Relaxed structures from a DFT study of these cases:
- an N dangling bond (backed by two Si and one Ga) with added F near the interface of Si3N4 on the polar faces of GaN
- an N dangling bond (backed by two Si and one Ga) near the interface of Si3N4 on the polar faces of GaN

They can include metastable forms and reference structures, such as a clean host or a free molecule. Learned potentials proposed many of the starting structures, and made any amorphous part.

A periodic cell (FGa75H21N146Si50, charge -1), relaxed in r2SCAN:
293
Lattice="11.4786 0 0 -0.4415 11.4701 0 -0.2932 -0.2245 23.9293" pbc="T T T"
H 7.372 10.184 0.042
N 10.17 1.251 0.451
N 0.032 6.617 0.519
N 9.178 4.409 0.688
N 1.688 0.443 0.836
N 6.995 1.966 0.8
N 3.829 2.724 0.829
N 0.771 3.609 0.772
N 6.136 4.982 0.765
N 2.165 8.862 0.827
N 10.544 9.639 0.785
N 4.298 11.085 0.784
N 3.056 5.785 0.86
N 5.273 8.084 0.897
N 8.304 7.353 0.962
N 7.437 10.398 1.027
Ga 8.739 2.503 1.25
Ga 0.416 1.711 1.326
Ga 1.779 7.032 1.348
Ga 10.139 7.838 1.343
Ga 9.247 10.986 1.329
Ga 6.534 0.261 1.417
Ga 3.378 0.912 1.442
Ga 5.685 3.173 1.393
Ga 2.582 4.094 1.449
Ga 10.95 4.876 1.403
Ga 4.755 6.263 1.4
Ga 0.847 10.194 1.385
Ga 7.842 5.556 1.471
Ga 3.917 9.336 1.491
Ga 7 8.614 1.585
N 0.364 1.755 3.318
N 8.8 2.506 3.269
N 10.97 4.834 3.329
N 1.692 7.093 3.342
N 10.112 7.848 3.31
N 9.231 10.942 3.307
N 6.538 0.192 3.385
N 3.478 0.95 3.398
N 5.655 3.26 3.362
N 2.57 4.007 3.397
N 7.877 5.548 3.391
N 4.817 6.318 3.379
N 3.911 9.362 3.412
N 0.819 10.128 3.359
N 7.004 8.612 3.484
Ga 7.013 1.993 3.947
Ga 1.685 0.459 3.979
Ga 10.103 1.244 3.987
Ga 3.901 2.737 4.02
Ga 0.807 3.515 3.995
Ga 9.216 4.267 3.982
Ga 6.101 5.028 4.019
Ga 3.025 5.81 3.975
Ga -0.048 6.601 4.014
Ga 8.358 7.334 4.022
Ga 2.123 8.863 4.021
Ga 10.538 9.647 3.979
Ga 7.462 10.432 4.008
Ga 4.349 11.158 4.047
Ga 5.228 8.081 4.063
N 7.011 1.984 5.922
N 9.222 4.275 5.934
N 3.023 5.806 5.943
N 10.534 9.644 5.939
N 1.689 0.456 5.957
N 10.102 1.223 5.953
N 3.902 2.742 5.972
N 0.813 3.511 5.951
N 6.117 5.032 5.961
N -0.061 6.581 5.963
N 8.351 7.343 5.962
N 5.229 8.094 5.996
N 2.132 8.873 5.97
N 7.461 10.413 5.96
N 4.345 11.157 5.992
Ga 6.562 0.205 6.596
Ga 3.449 0.964 6.62
Ga 0.387 1.733 6.628
Ga 8.768 2.49 6.581
Ga 5.675 3.24 6.587
Ga 2.58 4.025 6.602
Ga 10.987 4.788 6.598
Ga 7.888 5.551 6.566
Ga 4.784 6.297 6.605
Ga 1.716 7.084 6.603
Ga 10.11 7.875 6.611
Ga 7.008 8.623 6.581
Ga 3.895 9.37 6.616
Ga 0.813 10.15 6.628
Ga 9.223 10.91 6.613
N 8.768 2.493 8.532
N 5.668 3.23 8.534
N 11.003 4.789 8.549
N 7.886 5.564 8.502
N 4.789 6.285 8.549
N 1.721 7.085 8.545
N 7.001 8.621 8.523
N 6.55 0.185 8.553
N 3.448 0.961 8.574
N 0.398 1.728 8.6
N 2.582 4.018 8.559
N 10.117 7.899 8.56
N 3.892 9.351 8.554
N 0.821 10.141 8.6
N 9.223 10.902 8.574
Ga 9.214 4.299 9.128
Ga 8.342 7.353 9.134
Ga 10.096 1.222 9.198
Ga 6.998 1.971 9.175
Ga 3.898 2.747 9.222
Ga 6.13 5.01 9.156
Ga 3.016 5.796 9.219
Ga -0.047 6.598 9.16
Ga 5.236 8.079 9.151
Ga 2.138 8.853 9.245
Ga 7.448 10.392 9.192
Ga 4.32 11.135 9.182
Ga 1.71 0.436 9.292
Ga 0.845 3.513 9.262
Ga 10.552 9.672 9.305
N 9.211 4.34 11.049
N 8.357 7.378 11.05
N 10.076 1.233 11.134
N 7.005 1.946 11.127
N 6.144 4.969 11.096
N -0.052 6.631 11.081
N 5.248 8.043 11.082
N 4.277 11.083 11.113
N 3.894 2.749 11.168
N 3.007 5.797 11.161
N 2.149 8.821 11.206
N 7.435 10.385 11.155
N 1.714 0.415 11.266
N 0.844 3.527 11.26
N 10.56 9.727 11.342
Ga 6.479 0.15 11.71
Ga 8.778 2.556 11.674
Ga 10.972 4.863 11.675
Ga 7.867 5.617 11.705
Ga 4.806 6.241 11.721
Ga 6.998 8.581 11.718
Ga 5.673 3.193 11.767
Ga 10.104 7.884 11.778
Ga 3.938 9.273 11.782
Ga 3.486 0.957 11.873
Ga 0.361 1.708 11.865
Ga 1.68 7.038 11.859
Ga 9.131 10.992 11.879
Ga 2.631 4.051 11.982
Ga 0.939 10.097 12.044
H 3.679 1.084 13.441
H 0.229 1.531 13.405
N 6.112 -0.012 13.538
N 8.957 2.938 13.519
N 10.798 5.192 13.617
N 8.088 5.773 13.609
N 5.05 6.087 13.587
N 6.984 8.28 13.606
N 10.012 7.797 13.688
N 5.604 3.059 13.786
N 3.007 4.29 13.844
N 1.397 7.1 13.792
N 4.058 8.654 13.774
N 9.042 -0.034 13.912
H 6.565 3.318 14.043
H -0.011 4.519 14.025
N 1.585 9.791 13.998
Si 9.138 4.559 14.057
Si 8.392 7.407 14.16
Si 5.5 7.579 14.22
H 4.26 9.587 14.166
Si -0.21 6.812 14.349
Si 4.663 4.626 14.415
H 0.515 2.699 14.476
Si 2.388 8.305 14.532
H 9.35 10.958 14.472
Si 5.646 1.334 14.574
Si 6.969 11.154 14.604
Si 8.852 1.693 14.673
N 0.589 3.426 15.193
N 7.292 1.355 15.26
Si 2.233 3.963 15.326
Si 0.945 10.598 15.297
N 1.595 0.809 15.529
N 9.174 4.303 15.717
N 10.709 10.685 15.654
N 10.124 1.824 15.845
N 4.675 0.484 15.883
N 5.682 7.64 15.934
N 8.438 7.844 15.855
N 6.572 10.171 15.912
N 3.359 2.827 15.959
N 5.088 4.761 16.021
Si 10.588 3.439 16.127
N -0.388 6.756 16.157
N 2.766 7.99 16.22
Si -0.046 0.84 16.251
Si 3.086 1.24 16.303
H 8.974 5.083 16.327
Si 7.018 8.6 16.447
N 1.949 5.217 16.508
Si 9.743 7.606 16.932
Si 4.341 7.796 16.934
N 1.254 9.987 16.95
Si 5.244 10.848 16.902
Si 4.582 3.53 17.003
H 6.348 2.106 17.085
Si 0.462 5.568 17.241
Si -0.41 10.238 17.292
N 4.241 9.54 17.505
N 10.94 4.154 17.613
Si 2.512 9.131 17.637
N 5.625 2.388 17.748
H 6.632 6.159 17.835
Si 2.891 5.444 17.941
N 10.111 9.038 17.895
N -0.143 0.385 17.981
N 2.667 1.28 17.964
N 6.825 0.159 18.137
N 9.241 6.502 18.136
N 7.145 8.859 18.148
N 4.07 6.654 18.214
H 2.082 0.534 18.303
N 3.513 3.953 18.326
H 8.567 2.073 18.837
Si 7.74 6.012 18.78
F 0.001 7.408 18.853
Si 7.398 10.469 18.851
Si 2.637 2.657 18.964
Si 9.812 3.914 18.95
N 1.447 5.708 18.964
Si 5.881 1.3 19.121
N 9.53 2.228 19.121
N 8.145 4.408 19.204
Si 10.366 0.763 19.398
N 2.112 8.76 19.359
Si 10.236 6.621 19.523
N 8.984 10.784 19.5
Si 10.048 9.38 19.633
Si 6.605 8.277 19.709
N 4.948 -0.022 19.935
N 1.142 2.961 19.862
N 10.611 5.036 19.992
Si 4.492 6.459 19.992
N 5.498 4.935 20.221
N 5.026 8.115 20.226
N 3.661 2.339 20.272
Si 0.779 4.601 20.314
N 7.429 6.89 20.269
Si 1.906 7.173 20.252
N 6.717 9.901 20.316
N 6.3 2.469 20.377
Si 7.038 4.016 20.432
N 9.708 7.931 20.434
N 2.119 0.299 20.514
N -0.04 9.895 20.544
Si 1.708 10.037 20.544
Si 3.744 0.74 20.827
Si 4.812 3.428 20.75
Si 4.802 9.816 20.775
N 3.109 6.237 20.866
Si 1.109 1.589 21.04
N 10.969 0.951 21.139
H -0.383 10.712 21.067
H 0.124 8.217 21.401
N 0.641 7.35 21.546
Si 8.549 7.431 21.568
N 3.132 9.89 21.654
Si 7.215 10.18 21.946
N 0.667 4.834 22.105
N 8.348 0.345 22.187
N 7.367 4.272 22.167
N 4.516 3.659 22.435
N 9.483 6.072 22.386
N 8.036 8.772 22.441
N 5.508 10.221 22.39
N 4.042 0.937 22.503
Si 9.798 1.287 22.498
N 1.663 2.328 22.502
N 10.104 3.056 22.508
H 7.563 0.883 22.575
H 5.555 6.144 22.591
Si -0.205 6.241 22.614
Si 8.949 4.404 22.837
Si 5.794 4.728 22.933
Si 3.416 2.429 23.026
Si 0.381 3.395 22.963
Si 4.02 10.829 22.958
H 1.933 8.639 23.734
H 10.192 9.411 23.693
H 5.025 7.915 23.806
H 7.926 7.298 23.886

A periodic cell (FGa75H21N146Si50, charge -1), relaxed in r2SCAN:
293
Lattice="11.4786 0 0 -0.4415 11.4701 0 -0.2932 -0.2245 23.9293" pbc="T T T"
H 7.273 10.258 0.011
N 10.162 1.222 0.452
N 9.168 4.402 0.675
N 6.144 4.992 0.732
N 0.005 6.598 0.688
N 4.301 11.1 0.743
N 1.681 0.429 0.839
N 6.992 1.969 0.79
N 3.835 2.73 0.814
N 10.533 9.621 0.797
N 0.759 3.569 0.859
N 3.036 5.777 0.887
N 5.256 8.083 0.872
N 2.157 8.848 0.858
N 8.298 7.36 0.954
N 7.414 10.399 1.001
Ga 8.738 2.501 1.229
Ga 9.229 10.968 1.312
Ga 6.523 0.271 1.411
Ga 3.376 0.912 1.415
Ga 0.4 1.676 1.353
Ga 5.689 3.185 1.369
Ga 4.748 6.259 1.375
Ga 1.779 7.032 1.415
Ga 10.12 7.838 1.399
Ga 0.84 10.177 1.38
Ga 2.579 4.081 1.467
Ga 10.924 4.851 1.453
Ga 7.843 5.557 1.455
Ga 3.908 9.348 1.457
Ga 6.983 8.614 1.552
N 0.354 1.736 3.336
N 8.794 2.501 3.261
N 5.652 3.262 3.345
N 10.098 7.847 3.348
N 9.217 10.933 3.296
N 6.531 0.194 3.377
N 3.475 0.947 3.38
N 2.568 3.995 3.413
N 10.958 4.818 3.37
N 7.873 5.546 3.381
N 4.814 6.315 3.364
N 1.692 7.085 3.39
N 3.908 9.365 3.39
N 0.81 10.121 3.361
N 6.995 8.611 3.459
Ga 7.008 1.994 3.931
Ga 1.685 0.449 3.969
Ga 10.088 1.234 3.98
Ga 3.905 2.728 4.01
Ga 0.802 3.5 3.999
Ga 9.2 4.258 3.986
Ga 6.097 5.027 4.002
Ga 3.031 5.799 3.977
Ga -0.057 6.593 4.027
Ga 8.339 7.332 4.018
Ga 5.22 8.081 4.039
Ga 2.124 8.865 4.014
Ga 10.529 9.65 3.98
Ga 7.45 10.427 3.991
Ga 4.343 11.156 4.031
N 1.691 0.452 5.947
N 10.092 1.218 5.948
N 7.006 1.982 5.912
N 9.21 4.268 5.937
N 6.113 5.028 5.948
N 3.026 5.798 5.944
N 10.529 9.646 5.938
N 7.452 10.411 5.947
N 3.905 2.735 5.965
N 0.811 3.503 5.955
N -0.068 6.576 5.972
N 8.338 7.34 5.959
N 5.223 8.091 5.978
N 2.133 8.874 5.965
N 4.344 11.154 5.981
Ga 6.558 0.206 6.583
Ga 3.449 0.959 6.606
Ga 0.381 1.722 6.611
Ga 8.759 2.483 6.574
Ga 5.676 3.238 6.576
Ga 2.582 4.016 6.589
Ga 10.979 4.779 6.585
Ga 7.879 5.547 6.555
Ga 4.787 6.295 6.589
Ga 1.717 7.081 6.582
Ga 10.1 7.875 6.594
Ga 6.999 8.624 6.564
Ga 3.897 9.368 6.601
Ga 0.812 10.148 6.609
Ga 9.212 10.907 6.6
N 6.549 0.19 8.547
N 8.76 2.487 8.527
N 5.672 3.232 8.529
N 2.584 4.01 8.548
N 10.995 4.78 8.536
N 7.878 5.558 8.49
N 4.795 6.283 8.536
N 1.724 7.083 8.524
N 10.109 7.9 8.543
N 6.996 8.625 8.508
N 3.897 9.351 8.541
N 3.45 0.958 8.562
N 0.393 1.716 8.583
N 0.821 10.141 8.578
N 9.213 10.902 8.56
Ga 9.204 4.293 9.112
Ga -0.049 6.595 9.118
Ga 8.331 7.348 9.103
Ga 5.238 8.077 9.133
Ga 10.09 1.218 9.18
Ga 6.993 1.973 9.178
Ga 3.906 2.74 9.202
Ga 0.84 3.501 9.224
Ga 6.13 5.01 9.153
Ga 3.021 5.794 9.185
Ga 2.139 8.854 9.213
Ga 7.443 10.393 9.181
Ga 4.322 11.135 9.169
Ga 1.713 0.432 9.271
Ga 10.551 9.677 9.27
N 9.198 4.332 11.033
N -0.053 6.627 11.034
N 8.341 7.367 11.014
N 10.07 1.23 11.117
N 6.997 1.956 11.144
N 6.146 4.977 11.106
N 3.016 5.795 11.128
N 5.256 8.039 11.066
N 4.284 11.086 11.103
N 1.723 0.413 11.246
N 3.91 2.741 11.151
N 0.838 3.51 11.219
N 2.155 8.827 11.167
N 7.43 10.39 11.151
N 10.563 9.739 11.297
Ga 10.968 4.852 11.614
Ga 6.476 0.155 11.715
Ga 8.781 2.551 11.673
Ga 7.877 5.618 11.71
Ga 4.804 6.248 11.707
Ga 10.089 7.894 11.689
Ga 7.006 8.579 11.7
Ga 3.943 9.275 11.745
Ga 0.36 1.694 11.833
Ga 5.672 3.21 11.778
Ga 1.683 7.043 11.795
Ga 3.49 0.954 11.859
Ga 2.621 4.038 11.893
Ga 9.134 10.989 11.857
Ga 0.94 10.093 12.014
H 3.708 1.102 13.43
H 0.224 1.474 13.368
N 6.103 0.021 13.549
N 8.977 2.922 13.518
N 10.802 5.18 13.533
N 8.101 5.763 13.63
N 5.026 6.106 13.602
N 9.992 7.825 13.575
N 7.008 8.273 13.588
N 1.403 7.119 13.709
N 4.086 8.676 13.72
N 2.986 4.24 13.752
N 9.038 -0.029 13.922
N 5.596 3.137 13.871
H 0.004 4.526 13.954
Si 9.169 4.546 14.048
N 1.594 9.794 13.957
H 6.57 3.385 14.088
H 4.269 9.611 14.117
Si -0.233 6.83 14.187
Si 8.422 7.412 14.152
Si 5.52 7.612 14.202
H 0.437 2.61 14.401
Si 4.567 4.653 14.36
Si 2.412 8.311 14.469
H 9.327 10.935 14.47
Si 5.62 1.344 14.606
Si 6.964 11.178 14.61
Si 8.862 1.696 14.693
N 0.564 3.357 15.09
Si 2.201 3.844 15.203
N 7.286 1.379 15.272
Si 0.958 10.554 15.286
N 1.557 0.769 15.52
N 9.209 4.258 15.709
N 10.726 10.584 15.707
N 3.388 2.726 15.833
N 4.671 0.457 15.919
N 10.133 1.785 15.883
N 10.979 6.698 15.892
N 5.743 7.665 15.907
N 8.51 7.862 15.867
N 6.594 10.185 15.914
Si 10.641 3.409 16.133
N 4.684 4.857 16.089
N 2.867 8.012 16.125
Si -0.068 0.753 16.282
Si 3.035 1.179 16.317
H 9.056 5.059 16.305
N 1.958 5.187 16.275
Si 7.085 8.617 16.437
Si 0.473 5.668 16.912
Si 9.849 7.562 16.921
Si 4.407 7.936 16.892
N 1.366 9.987 16.929
Si 5.275 10.858 16.93
H 6.374 2.129 17.044
Si 4.483 3.387 17.008
Si 3.406 5.464 17.189
Si -0.286 10.165 17.338
N 4.27 9.565 17.547
N 11.046 4.209 17.577
N 5.642 2.389 17.709
H 6.887 6.332 17.738
F 1.018 6.932 17.738
Si 2.52 9.066 17.715
N 2.566 1.436 17.945
N -0.096 0.304 18
N 10.433 8.846 17.986
N 6.893 0.174 18.142
N 4.063 6.744 18.109
N 7.21 8.857 18.128
N 3.417 4.073 18.197
N 9.518 6.428 18.159
H 8.73 1.855 18.312
H 2.072 0.673 18.387
Si 7.936 6.049 18.722
Si 7.459 10.445 18.848
N 9.491 2.092 18.948
Si 9.739 3.796 18.875
Si 2.561 2.835 18.96
N 8.064 4.366 18.985
Si 5.937 1.317 19.119
Si 10.379 0.683 19.394
N 2.034 8.784 19.416
N 9.068 10.648 19.477
Si 10.499 6.337 19.624
Si 6.65 8.25 19.689
Si 10.197 9.251 19.687
N 0.694 6.113 19.825
N 4.963 0.026 19.895
N 1.116 3.057 19.929
Si 4.413 6.484 19.899
N 5.475 4.975 20.14
N 3.654 2.426 20.199
N 10.296 4.674 20.183
N 7.572 6.91 20.212
N 5.054 8.107 20.162
N 6.302 2.514 20.342
Si 7.032 4.073 20.319
N 6.725 9.893 20.287
N 9.98 7.753 20.433
N 2.126 0.354 20.496
Si 0.511 4.576 20.563
Si 1.801 7.205 20.574
Si 1.723 10.085 20.568
Si 4.817 3.481 20.726
Si 4.835 9.823 20.741
N -0.014 9.909 20.672
Si 3.753 0.82 20.764
N 3.109 6.267 20.858
Si 1.104 1.638 21.038
N 10.957 0.986 21.105
H -0.389 10.735 21.145
Si 8.705 7.421 21.524
N 3.175 9.926 21.627
Si 7.273 10.174 21.904
H 0.298 8.423 21.996
N 8.363 0.351 22.14
N 7.401 4.319 22.083
N 0.819 7.555 22.115
N 0.589 4.855 22.299
N 8.185 8.806 22.331
N 4.067 0.981 22.449
N 4.535 3.689 22.413
N 5.553 10.228 22.362
H 7.557 0.898 22.464
Si 9.803 1.282 22.495
N 1.656 2.348 22.526
N 9.528 6.105 22.473
N 10.116 3.022 22.572
H 5.583 6.169 22.555
Si 8.975 4.414 22.805
Si -0.185 6.311 22.825
Si 5.827 4.754 22.891
Si 4.055 10.864 22.91
Si 3.427 2.459 23.008
Si 0.357 3.369 23.068
H 10.157 9.369 23.706
H 5.002 7.906 23.781
H 1.856 8.534 23.762
H 7.974 7.268 23.87

A periodic cell (FGa75H21N146Si50, charge +1), relaxed in r2SCAN:
293
Lattice="11.4786 0 0 -0.4415 11.4701 0 -0.2932 -0.2245 23.9293" pbc="T T T"
N 10.188 1.257 0.412
N 0.078 6.655 0.555
N 9.21 4.45 0.683
N 1.719 0.439 0.804
N 7.024 1.992 0.795
N 3.884 2.744 0.84
N 6.173 5.008 0.759
N 2.204 8.878 0.844
N 10.581 9.653 0.815
N 4.368 11.121 0.802
N 0.795 3.589 0.85
N 3.088 5.793 0.853
N 8.341 7.38 0.91
N 5.29 8.098 0.884
N 7.46 10.42 0.97
Ga 8.755 2.533 1.263
Ga 9.267 10.989 1.321
Ga 0.446 1.693 1.359
Ga 5.728 3.197 1.422
Ga 10.983 4.895 1.435
Ga 4.779 6.277 1.421
Ga 1.829 7.049 1.389
Ga 10.18 7.855 1.374
Ga 0.886 10.2 1.419
Ga 6.584 0.305 1.475
Ga 3.403 0.927 1.451
Ga 2.623 4.108 1.481
Ga 7.87 5.581 1.49
Ga 7.021 8.636 1.547
Ga 3.95 9.362 1.5
N 0.376 1.746 3.324
N 8.819 2.519 3.265
N 10.985 4.843 3.345
N 10.123 7.854 3.317
N 9.237 10.949 3.287
N 6.559 0.207 3.407
N 3.489 0.958 3.395
N 5.674 3.271 3.372
N 2.59 4.013 3.411
N 7.891 5.561 3.392
N 4.832 6.326 3.383
N 1.712 7.1 3.359
N 7.023 8.622 3.444
N 3.93 9.376 3.412
N 0.837 10.136 3.372
Ga 1.702 0.461 4.005
Ga 10.111 1.246 3.994
Ga 7.031 2.008 3.973
Ga 3.918 2.741 4.035
Ga 0.821 3.515 4.003
Ga 9.23 4.277 3.995
Ga 6.114 5.039 4.033
Ga 3.041 5.815 4
Ga -0.032 6.61 4.031
Ga 8.366 7.347 4.031
Ga 2.143 8.87 4.036
Ga 10.549 9.658 3.985
Ga 7.475 10.433 4.015
Ga 5.247 8.092 4.06
Ga 4.36 11.169 4.06
N 10.098 1.219 5.949
N 7.011 1.985 5.931
N 9.218 4.272 5.935
N 10.532 9.646 5.935
N 1.691 0.456 5.963
N 3.904 2.739 5.976
N 0.812 3.506 5.95
N 6.114 5.03 5.965
N 3.022 5.804 5.953
N -0.062 6.583 5.967
N 8.344 7.344 5.961
N 5.228 8.095 5.987
N 2.131 8.874 5.975
N 7.457 10.41 5.957
N 4.344 11.159 5.997
Ga 6.561 0.205 6.604
Ga 3.447 0.963 6.633
Ga 0.381 1.727 6.632
Ga 8.766 2.486 6.588
Ga 5.673 3.238 6.598
Ga 2.579 4.019 6.606
Ga 10.984 4.786 6.596
Ga 7.884 5.549 6.569
Ga 4.783 6.298 6.607
Ga 1.714 7.085 6.61
Ga 10.105 7.877 6.611
Ga 7.001 8.622 6.586
Ga 3.894 9.37 6.619
Ga 0.81 10.15 6.633
Ga 9.218 10.907 6.616
N 8.747 2.477 8.531
N 5.653 3.217 8.542
N 10.983 4.779 8.54
N 7.867 5.548 8.499
N 4.77 6.275 8.545
N 1.705 7.081 8.547
N 6.977 8.612 8.522
N 6.534 0.179 8.559
N 3.429 0.953 8.582
N 0.378 1.711 8.597
N 2.567 4.004 8.556
N 10.096 7.893 8.554
N 3.873 9.346 8.553
N 0.801 10.139 8.598
N 9.202 10.892 8.569
Ga 9.195 4.278 9.118
Ga -0.068 6.588 9.148
Ga 8.318 7.339 9.117
Ga 5.209 8.068 9.143
Ga 10.074 1.21 9.196
Ga 6.98 1.962 9.191
Ga 3.882 2.734 9.225
Ga 0.822 3.498 9.241
Ga 6.108 4.999 9.151
Ga 2.995 5.782 9.208
Ga 2.114 8.853 9.243
Ga 7.429 10.382 9.19
Ga 4.303 11.128 9.181
Ga 1.692 0.427 9.304
Ga 10.532 9.667 9.296
N 9.18 4.298 11.035
N 8.309 7.347 11.027
N 10.041 1.212 11.127
N 6.104 4.952 11.094
N -0.086 6.615 11.066
N 5.195 8.019 11.075
N 4.249 11.071 11.112
N 6.97 1.931 11.156
N 3.868 2.729 11.177
N 0.802 3.502 11.223
N 2.971 5.767 11.151
N 2.105 8.826 11.202
N 7.402 10.363 11.153
N 1.691 0.403 11.291
N 10.523 9.717 11.327
Ga 10.938 4.836 11.639
Ga 6.45 0.125 11.714
Ga 8.753 2.526 11.695
Ga 7.842 5.572 11.666
Ga 4.764 6.215 11.702
Ga 10.051 7.875 11.726
Ga 6.951 8.555 11.684
Ga 5.643 3.185 11.78
Ga 1.658 7.032 11.82
Ga 3.894 9.264 11.762
Ga 3.467 0.94 11.87
Ga 0.321 1.696 11.864
Ga 2.563 4.014 11.937
Ga 9.099 10.976 11.863
Ga 0.881 10.086 12.066
H 0.158 1.537 13.389
N 6.063 -0.085 13.538
H 3.793 1.079 13.466
N 8.933 2.893 13.549
N 10.765 5.152 13.568
N 8.023 5.676 13.569
N 4.93 6.045 13.605
N 9.917 7.755 13.626
N 6.897 8.201 13.557
N 1.378 7.107 13.738
N 2.889 4.165 13.821
N 3.982 8.656 13.761
N 9.004 -0.042 13.931
N 5.526 3.076 13.851
H -0.051 4.485 14.007
N 1.44 9.79 14.043
H 6.489 3.322 14.108
Si 9.119 4.515 14.055
Si 8.297 7.306 14.077
H 4.221 9.586 14.143
Si -0.248 6.79 14.207
Si 5.406 7.559 14.181
Si 4.493 4.568 14.334
Si 2.308 8.346 14.518
H 9.291 10.905 14.461
Si 5.501 1.243 14.565
H 0.384 2.581 14.552
Si 6.931 11.138 14.597
Si 8.785 1.681 14.727
N 0.472 3.381 15.187
N 7.198 1.323 15.254
Si 2.127 3.781 15.305
Si 0.846 10.545 15.415
N 1.222 0.795 15.465
N 9.153 4.309 15.735
N 8.304 7.622 15.785
N 10.581 10.437 15.823
N 4.645 0.384 15.924
N 3.219 2.519 15.9
N 5.592 7.622 15.896
N 6.614 10.121 15.915
N 9.991 1.799 15.985
N -0.389 6.786 15.951
N 4.644 4.681 16.059
Si 10.555 3.444 16.206
N 2.708 8.134 16.249
Si 11.232 0.691 16.346
H 8.962 5.13 16.289
Si 2.799 0.892 16.419
N 1.953 5.221 16.397
Si 6.982 8.511 16.398
Si 9.782 7.698 16.616
N 10.052 9.445 16.831
Si 4.421 3.185 16.942
Si 4.3 7.925 16.914
N 1.796 10.578 16.859
Si 5.292 10.835 16.879
H 6.36 2.002 17
Si 0.523 5.815 17.117
Si 3.463 5.334 17.187
N 11.015 4.313 17.611
Si 2.598 9.374 17.649
N 4.358 9.538 17.613
N 5.664 2.304 17.691
H 6.879 6.237 17.894
N 2.449 1.39 18.034
N 11.185 0.481 18.09
N 4.075 6.663 18.083
N 9.491 6.861 18.114
N 7.138 8.763 18.137
N 6.944 0.128 18.157
N 3.504 3.972 18.203
Si 10.359 10.323 18.204
N 0.723 6.927 18.513
H 2.049 0.64 18.57
H 8.795 2.325 18.635
Si 8.052 6.223 18.777
Si 7.41 10.345 18.83
Si 2.639 2.774 18.973
F -0.027 9.563 19.04
Si 5.984 1.293 19.105
Si 10.097 4.075 19.08
N 9.588 2.404 19.271
N 8.412 4.639 19.293
Si 10.717 6.772 19.327
N 2.218 8.961 19.504
N 9.177 10.637 19.518
Si 10.357 0.936 19.558
Si 6.547 8.189 19.722
Si 4.316 6.293 19.791
N 5.032 -0.027 19.963
N 1.274 3.085 20.013
N 11.004 5.192 20.043
Si 1.719 7.334 19.952
N 5.483 4.959 20.149
N 3.795 2.356 20.17
N 6.455 2.547 20.302
N 2.62 5.874 20.253
N 7.612 7.005 20.307
N 4.958 7.959 20.274
N 6.728 9.818 20.309
Si 7.153 4.15 20.37
N 10.112 7.949 20.41
N 2.176 0.319 20.587
Si 1.164 4.733 20.621
Si 4.939 3.411 20.728
Si 3.825 0.791 20.802
Si 4.821 9.777 20.811
Si 1.796 10.084 20.841
Si 10.012 9.543 20.931
Si 1.189 1.642 21.101
N 11.022 1.023 21.183
Si 8.863 7.392 21.427
N 0.877 7.35 21.619
N 0.116 9.927 21.581
H 0.482 8.281 21.761
N 3.265 9.901 21.801
Si 7.311 10.347 21.86
N 8.397 0.504 21.982
H 7.591 1.143 21.96
N 8.67 9.175 22.04
N 7.421 4.365 22.133
N 0.813 4.854 22.326
H 0.107 10.639 22.308
N 4.586 3.676 22.398
N 9.603 6.107 22.381
N 5.656 10.213 22.402
N 4.162 0.982 22.478
Si 9.836 1.387 22.537
N 10.169 3.124 22.528
N 1.736 2.338 22.571
H 5.56 6.162 22.565
Si -0.062 6.278 22.678
Si 9.001 4.452 22.847
Si 5.843 4.758 22.94
Si 3.499 2.45 23.05
Si 4.158 10.892 23.003
Si 0.443 3.395 23.066
H 10.274 9.415 23.726
H 8.011 7.141 23.825
H 5.004 7.906 23.793
H 1.969 8.648 23.752
H 6.92 10.123 23.92
